DFT results

When a vacuum-separated Hf0.5Zr0.5O2 (-111) slab containing 6 cation layers and constructed from the monoclinic structure (space group P21/c) (Hf and Zr in alternate planes, bare, doped with 1 Ti for Hf per 44 Å² cell, dopants in the second cation layer) is calculated with r2SCAN+rVV10 (remark: not checked against measurements), the average effective coordination number of Ti is 5.5, the average length of the bonds formed by titanium is 1.998 Å, the mean net atomic charge of Ti from Bader analysis is 2.33 e and the change in bond vectors far from the dopant atoms (mean) is 0.01 Å.

We ran r2SCAN+rVV10 on a vacuum-separated ZrO2 (-111) slab containing 6 cation layers and constructed from the monoclinic structure (space group P21/c) (bare, doped with 1 Ti for Zr per 44 Å² cell, dopants in the second cation layer) (remark: not checked against measurements) and found that its average effective coordination number of Ti is 5.4, its average length of the bonds formed by titanium is 1.995 Å, its mean net atomic charge of Ti from Bader analysis is 2.33 e and its change in bond vectors far from the dopant atoms (mean) is 0.01 Å.